orthorhombic KCaF3 in Pnma, No. 62
functional: r²SCAN shifted to the HSE06 gap
lowest photon energy with direct absorption coefficient α_dir ≥ 1 μm⁻¹: 9.02 eV
calculated absorption onset relative to the band gap: 0.05 eV
lowest photon energy with direct absorption coefficient α_dir ≥ 10 μm⁻¹: 9.70 eV
589 nm absorption coefficient due to k-conserving transitions: 0.00 per μm
theoretical maximum power conversion efficiency of a 0.5 μm thick solar cell from direct absorption: 0.0 %

AgAsF6 in P-31c, No. 163
functional: r²SCAN shifted to the HSE06 gap
lowest photon energy with direct absorption coefficient α_dir ≥ 1 μm⁻¹: 4.90 eV
calculated absorption onset relative to the band gap: 0.45 eV
lowest photon energy with direct absorption coefficient α_dir ≥ 10 μm⁻¹: 6.10 eV
589 nm absorption coefficient due to k-conserving transitions: 0.00 per μm
theoretical maximum power conversion efficiency of a 0.5 μm thick solar cell from direct absorption: 0.0 %